DFT results

[HSE06] Mg2ScNbO6 (space group R3), (11-20) surface, ending in O over O and O, from the bulk band edges: ionization potential = 8.10 eV
[r2SCAN] pyrite-type MgF2(111), outermost layer 3 F, subsurface Mg4F2, from the bulk band edges: ionization potential = 9.93 eV
[r2SCAN] La2ZnIrO6(010) (space group P21/c, no. 14), outermost layer 2 O, subsurface La, from the bulk band edges: ionization potential = 4.75 eV
[HSE06] wurtzite MgSe(10-10) (space group P63mc, no. 186), outermost layer MgSe, subsurface MgSe, from the bulk band edges: ionization potential = 6.92 eV
[HSE06] Ba2La2Se5(201) (space group Cmce, no. 64), outermost layer La, subsurface BaSe2, from the bulk band edges: ionization potential = 4.46 eV
[r2SCAN+rVV10] tetradymite-type Sb2Te2Se (space group R-3m), (0001) surface, ending in Te over Sb, from the bulk band edges: ionization potential = 4.63 eV
[HSE06] SrNiRuO6 (space group C2), (001) surface, ending in half a plane of Sr over 3 O, from the bulk band edges: ionization potential = 4.42 eV
[r2SCAN] B-Ta2O5(20-1) (space group C2/c, no. 15), outermost layer O, subsurface O (out of 3 O), Ta, O, 2 O (out of 3 O) and Ta, from the bulk band edges: ionization potential = 9.65 eV
[r2SCAN] Be2SnGeP4 (space group I-4), (110) surface, ending in P over BeSn, from the bulk band edges: ionization potential = 5.34 eV
[r2SCAN+rVV10] MgCd2Se2S(110) (space group Cmc21, no. 36), outermost layer CdSe, subsurface CdSe, from the bulk band edges: ionization potential = 6.36 eV
[HSE06] CdBeS2 (space group Pmc21), (010) surface, ending in Cd over S, from the bulk band edges: ionization potential = 6.30 eV
[r2SCAN+U] BaW2O6 (space group C2/m), (021) surface, ending in 2 O over W, from the bulk band edges: ionization potential = 4.89 eV
[HSE06] Mn3Sb4(N2H4)2(OH)2S8(010) (space group P-1, no. 2), outermost layer Mn, subsurface HS, from the bulk band edges: ionization potential = 5.76 eV
[r2SCAN+rVV10] Cs2MnSnTe4(001) (space group Fddd, no. 70), outermost layer Cs, subsurface 2 Te, from the bulk band edges: ionization potential = 4.57 eV
[HSE06] Ag2HgGeTe2Se2 (space group C2), (110) surface, ending in half a plane of Hg over Se, from the bulk band edges: ionization potential = 5.27 eV
[r2SCAN+rVV10] Cu2MgSnTe4(103) (space group I-4, no. 82), outermost layer Cu, subsurface Te and Mg, from the bulk band edges: ionization potential = 5.16 eV
[r2SCAN+U] Fe10O11(101) (space group P-1, no. 2), outermost layer O, subsurface Fe, from the bulk band edges: ionization potential = 4.46 eV
[HSE06] LiMg4Os2H13(10-11) (space group P63/mmc, no. 194), outermost layer MgH, subsurface MgH3, from the bulk band edges: ionization potential = 5.82 eV
[HSE06] MgHgCd2Se4 (space group I-42m), (110) surface, ending in MgHgSe2 over Cd2Se2, from the bulk band edges: ionization potential = 6.33 eV
[HSE06] Yb2O2(CN2) (space group P-3m1, no. 164), (0001) surface plane, outermost layer O, subsurface Yb, from the bulk band edges: ionization potential = 7.09 eV
[r2SCAN+rVV10] AgCuAl2Te4(101) (space group I-4, no. 82), outermost layer Te, subsurface Al, from the bulk band edges: ionization potential = 5.22 eV
[HSE06] WO(SO4)2(110) (space group P21/c, no. 14), outermost layer 2 O (out of 3 O), subsurface O, O (out of 3 O) and OS, from the bulk band edges: ionization potential = 10.26 eV
[r2SCAN] Sn2P2S6 (space group P21/c), (001) surface, ending in S over Sn, from the bulk band edges: ionization potential = 5.94 eV
[r2SCAN] MgSnO3 (space group R3c), (11-20) surface, ending in O over 2 O, from the bulk band edges: ionization potential = 8.29 eV
[HSE06] spinel ZnAl2S4(111), outermost layer a half layer of Al, subsurface S, from the bulk band edges: ionization potential = 7.91 eV
[r2SCAN] Y4Si2O7S3(001) (space group I41/amd, no. 141), outermost layer a half layer of S, subsurface 4 O, from the bulk band edges: ionization potential = 6.24 eV
[HSE06] Na2BeGeO4(001) (space group P21/c, no. 14), outermost layer O, subsurface Be, from the bulk band edges: ionization potential = 7.20 eV
[HSE06] GaZr2(PO4)3(01-12) (space group R-3c, no. 167), outermost layer a half layer of GaO2, subsurface PO2, from the bulk band edges: ionization potential = 8.12 eV
[r2SCAN] CaYCuSe3(001) (space group Cmcm, no. 63), outermost layer a half layer of CaCuSe, subsurface Se, from the bulk band edges: ionization potential = 5.19 eV
[r2SCAN] Ba8HfTi7O24 (space group I4mm), (110) surface, ending in half a plane of O over Ba4Ti4O4, from the bulk band edges: ionization potential = 5.27 eV
[r2SCAN] chalcopyrite AgAlS2(110) (space group I-42d, no. 122), outermost layer S, subsurface AgAl, from the bulk band edges: ionization potential = 6.39 eV
[r2SCAN] CoInTiS3(001) (space group P21/m, no. 11), outermost layer S, subsurface TiS, from the bulk band edges: ionization potential = 5.34 eV